Computed values

Crystal, System, Theory, Remark, Shortest bond length Ti-Si [Å], Longest bond length Ti-Si [Å], Bond length Ti-Cl (to the adsorbate) [Å], Bond length Ti-W (to the adsorbate) [Å]
bare C54-phase TiSi2(001), "surface Ti atom (bonded to 8 Si, and to Cl and W of the adsorbate; level with the adsorbate-free surface's top heavy atom; one of 2 alike) beside reacted WCl6 (split into Cl3W (on Si and Ti) and 3 × Cl (on Ti)), 0.64 nm⁻² coverage", r²SCAN+rVV10, "the thin slab distorts; the surface is metastable, as it has a lower form; other products may be lower", 2.56, 2.90, 2.38, 2.96